Crystal & Symmetry & Case & Theory & Remark & Result \\
\hline
ZnO(s) & P63mc & etch reaction ZnO(s) + 2 CH3OH(g) → Zn(OCH3)2(g) + H2O(g) & ωB97M-V//r2SCAN+rVV10 & only r2SCAN+rVV10 has a lab check's verdict & overall energy of reaction per atom etched 2.21 eV \\
the gas-phase silylation Al(CH3)3 + Si2H6 → Al(SiH3)(CH3)2 + SiH3CH3 & - & - & transition-state theory with Eckart tunneling on ωB97M-V//ωB97X-D3(BJ) & not checked against measurements & log10 of the ratio of reaction rate to collision rate at 100 °C in the high-pressure limit -24.3; log10 of the ratio of reaction rate to collision rate at 200 °C in the high-pressure limit -20.4; log10 of the ratio of reaction rate to collision rate at 300 °C in the high-pressure limit -17.7; log10 of the ratio of reaction rate to collision rate at 400 °C in the high-pressure limit -15.9 \\
bare amorphous InGaZnO4 & - & N atom (bonded to 2 C and Ti, and to Zn of the surface) of intact adsorbed Ti(NMe2)4, coverage 0.86 per nm² & HSE06 ΔSCF on r2SCAN+rVV10 geometries & its lab check passed, but had no case like this; one small patch, and a learned potential made the glass; at best metastable, as a reacted form is lower & N 1s core-electron binding energy (CEBE) from the adsorbate-free substrate's vacuum level on a scale anchored to one measured line 404.37 eV \\
non-crystalline In-Ga oxide of metal composition In:Ga = 1:5 & - & O atom (bonded to 1 In and 2 Ga; 3.76 Å from the defect) at interstitial H (charge -1; as H on metal; nearest metals Ga at 1.7 Å, Ga at 1.8 Å, Ga at 2.3 Å, Ga at 2.8 Å and In at 3.3 Å) & LAK on r2SCAN geometries & such values missed their lab check; a learned potential made the glass; usually not the lowest form at this charge & ¹⁷O quadrupole coupling C_Q (eQV_zz/h) 3.68 MHz \\
bulk CoO & Fm-3m & etch reaction CoO(s) + 2 Hhfac(g) → Co(hfac)2(g) + H2O(g) & RPBE//r2SCAN+rVV10 & only r2SCAN+rVV10 has a lab check's verdict; another spin state is close in energy & overall energy of reaction per atom etched -0.78 eV \\
aqueous Ga(OH)2(H2O)-NH2 & - & before any attack on the bond shown by the dash, its lowest tautomer has a proton moved & B3LYP-D4/C-PCM & - & Ga(central)–N(leaving) bond length 2.020 Å \\
Cu & Fm-3m & (11 9 -1) surface, unreconstructed, vicinal to (110) & PBEsol & not checked against measurements & work function φ 4.48 eV \\
vitreous Al$_{2}$SiO$_{5}$ & - & one triplet O2 molecule, lowest-energy interstitial site of one cell, centre 2.49 Å from the nearest pristine host atom, shortest contact with the host O···Al 2.22 Å & PBE0-D3(BJ) on r2SCAN+rVV10 geometries & not checked against measurements; a learned potential made the glass; the search can miss sites where the gas takes an electron or reacts & insertion energy (from the gas phase, negative when bound) 0.25 eV \\
second transition state in the aqueous cleavage of the B-O bond of [B(OH)3-OSiH3]⁻ (a cluster model of borosilicate glass) by water & - & 3 further explicit waters, in pure water, dissociative path; at this point: B-O forms & B3LYP-D4/C-PCM & - & B(central)–O(leaving) bond length 3.761 Å; magnitude of the imaginary wavenumber 207 cm^-1; B-O distance (forming bond) 1.879 Å; angle between the incoming and leaving groups at the reaction center 38 deg \\
Si & - & Na interstitial (Na$_\text{i}$), charge +1, defect conc. 1E20 cm-3, w/o free-carrier scattering & r2SCAN + T-matrix and Boltzmann transport & this method missed its lab check on dopants that give free carriers & κ$_{lat}$ at room temperature with boundary scattering (L = 20 nm) 13.6 W/(m K); κ$_{lat}$ at room temperature with boundary scattering (L = 100 nm) 28.6 W/(m K); κ$_{lat}$ at room temperature with boundary scattering (L = 1000 nm) 55.6 W/(m K) \\
fluorite-type CoSi$_{2}$ & No. 225 & H interstitial (H$_\text{i}$), most stable configuration on the diffusion path & RPBE & not checked against measurements & lowest principal elastic dipole moment (positive sign: defect expands the lattice) 0.2 eV; second-largest principal component of the elastic dipole tensor (positive if the defect expands the lattice) 4.0 eV; maximum eigenvalue of the elastic dipole tensor P$_{ij}$ (positive = expansive) 4.0 eV \\
O⁻ + TeO$_{2}$⁺ ion-pair channel of gas-phase TeO$_{3}$ under electron impact & - & - & ωB97M-V//ωB97X-D3(BJ) & not checked against measurements; unsure, as CCSD(T) disagrees & minimum energy thermochemically required for the reaction at 0 K 10.93 eV \\
Pca2₁ ZrO$_{2}$ with 6.25% Yb on cation sites, compensated by vacancies on 1.56% of O sites & - & zero stress, single Zr$_{30}$Yb$_{2}$O$_{63}$ SQS, single domain, axis 1 ∥ long axis, axis 3 ∥ P (fluorite reference) & r2SCAN & not checked against measurements & elastic stiffness C$_{11}$ 341 GPa; elastic stiffness C$_{22}$ 376 GPa; elastic stiffness C$_{33}$ 376 GPa; elastic stiffness C$_{23}$ 126 GPa; elastic stiffness C$_{13}$ 105 GPa; elastic stiffness C$_{12}$ 136 GPa \\
methyl-terminated amorphous SiO$_{2}$ with residual OH (2.8 Si-CH$_{3}$ and 1.4 OH per nm²), a model of SiOCH & - & reaction Ru(tmm)(CO)3 → Ru(tmm)(CO)2* + CO (Ru(tmm)(CO)3 = tricarbonyl(trimethylenemethane)ruthenium) at a full inhibitor layer of benzoic acid (bound by PhCOOH + OH* → C7H5O2* + H2O; 0.7 per nm²), lateral cell area: 1.45 nm² & r2SCAN+rVV10 & one patch of a glass that a learned potential made; the slab may have a lower form & transition-state Ru–O distance (reacting atoms) 2.73 Å; transition-state Ru–C distance (reacting atoms) 2.82 Å \\
amorphous InGaZnO_x (In/Ga/Zn molar ratio 2/1/3) & - & O atom (bonded to 2 In and 2 Zn; 3.24 Å from the defect) at an O vacancy holding one H (charge +1; as H on metal; the missing O was bonded to 1 In, 2 Ga and 1 Zn; nearest metals Ga at 1.8 Å, Zn at 2.0 Å, Ga at 2.3 Å, In at 2.6 Å and In at 3.3 Å) & HSE06 on r2SCAN geometries & such values missed their lab check; a learned potential made the glass & ¹⁷O quadrupole coupling C_Q (eQV_zz/h) -1.91 MHz \\
Si–N bond cleavage by aqueous HF$_{2}$⁻ in the silicon nitride cluster model Si(NH$_{2}$)$_{3}$-NHSiF$_{3}$ & - & 3 additional explicit H₂O, etchant at 1 mol L⁻¹, associative reaction path & ωB97M-V/SMD//B3LYP-D4 & this method missed its lab check; probably overstates the barrier, as another protonated group would leave first; ωB97M-V's Si-N barriers are far below those from measured etch rates & free energy of activation ΔG$_{act}$ (25 °C, max. rise from reactants or any prior minimum) 78.2 kJ mol⁻¹; base-10 logarithm of the per-bond Eyring rate in s⁻¹ at 25 °C and an etchant concentration of 1 mol L⁻¹ -0.9; log_10 of the second-order transition-state theory rate constant per bond in M⁻¹ s⁻¹ (25 °C, dilute limit) 4.9 \\